Calculated properties

[r2SCAN ΔSCF on r2SCAN+rVV10 geometries] clean (110) surface of tantalum, surface Ta atom (bonded to 10 Ta, and to O and 2 C of the adsorbate; 0.1 Å above the adsorbate-free surface's top heavy atom) beside intact adsorbed acetylacetone (enol), coverage 0.81 per nm² (remark: its lab check passed, but had no case like this): BE(Ta 4f7/2) relative to the Fermi edge with single-line experimental calibration = 22.36 eV, Ta 4f7/2 binding energy shift relative to the substrate peak = 0.79 eV, Ta 4f7/2 XPS shift due to initial-state effects, measured from the substrate's own peak = 0.82 eV, final-state contribution to the Ta 4f7/2 core-level shift relative to the substrate peak = -0.03 eV
[PBEsol ΔSCF on r2SCAN+rVV10 geometries] clean c-TaN(100) with a distorted structure, surface Ta atom (bonded to 5 N, and to C of the adsorbate; 0.6 Å below the adsorbate-free surface's top heavy atom; one of 2 alike) beside intact adsorbed thiophene, coverage 0.65 per nm² (remark: its lab check passed, but had no case like this; the thin slab distorts; the surface is metastable, as it has a lower form; the slab is probably too thin, so it may be 0.4 eV off; its calibration, in a metal, may not carry over): BE(Ta 4f7/2) relative to the Fermi edge with single-line experimental calibration = 23.66 eV
[r2SCAN ΔSCF on r2SCAN+rVV10 geometries] bare Cu(111), Ta atom (in C8H24N4Ta; bonded to 4 N, and to Cu of the surface) of the adsorbed product of the step Ta(NMe2)5 → Ta(NMe2)4* + NMe2*, coverage 1.14 per nm² (remark: its lab check passed, but had no case like this; its calibration, in a metal, may not carry over; the product may have lower forms; less sure for a transition metal in a compound): BE(Ta 4f7/2) relative to the Fermi edge with single-line experimental calibration = 25.00 eV
[PBEsol ΔSCF on r2SCAN+rVV10 geometries] amorphous Ta2O5 bearing 4.7 OH groups per square nanometer, Ta atom (in C8H24N4Ta; bonded to 4 N, and to 2 O of the surface) of the adsorbed product of the step O-H* + Ta(NMe2)5 → O-Ta(NMe2)4* + HNMe2, coverage 0.79 per nm² (remark: its lab check passed, but had no case like this; one small patch, and a learned potential made the glass; the surface is metastable, as it has a lower form; its calibration, in a metal, may not carry over; the product may have lower forms; less sure for a transition metal in a compound): BE(Ta 4f7/2) relative to E_vac of the surface prior to adsorption (single-line experimental calibration) = 28.82 eV